Computed values

At the HSE06 on r2SCAN geometries level, a Zn atom (neighbours O at 1.89, 1.92 and 2.05 Å; nearest metal Ga at 2.87 Å; 2.05 Å from the defect) at an O vacancy with one H 2.5 Å away (charge 0; as H on metal; the missing O was bonded to 1 In, 1 Ga and 2 Zn; the metals nearest to the vacant site are Ga at 1.8 Å, Zn at 2.1 Å, In at 2.4 Å, Zn at 2.5 Å and Ga at 3.3 Å) in In-Ga-Zn oxide (amorphous, 1:1:4 metal atomic ratio) (remark: a learned potential made the glass; this form is never the stable one in HSE06) shows a net s spin on the atom (in its PAW sphere) of 0.015 electrons, a net p spin on the atom (in its PAW sphere) of 0.034 electrons and a net d spin on the atom (in its PAW sphere) of 0.014 electrons.
According to HSE06 on r2SCAN geometries, an O atom (neighbours Ga at 1.87 Å (which has 3 O), In at 2.04 Å (5 O), In at 2.27 Å (5 O), Zn at 2.31 Å (4 O); 2.82 Å from the defect) at an O vacancy holding one H (charge 0; as H on metal; the missing O was bonded to 3 In and 1 Zn; nearest metals Zn at 1.8 Å, In at 2.2 Å, In at 2.4 Å, In at 2.6 Å and Zn at 3.0 Å) in InGaZnO₄ (amorphous) (remark: a learned potential made the glass; it may ionize in a larger cell; this form is never the stable one in HSE06) has a net s spin on the atom (in its PAW sphere) of 0.010 electrons and a net p spin on the atom (in its PAW sphere) of 0.065 electrons.